Calculated properties

compound  symmetry  theory  net moment [μB per atom]
tetragonal CaRbAs  P4/nmm, No. 129  LDA  0.00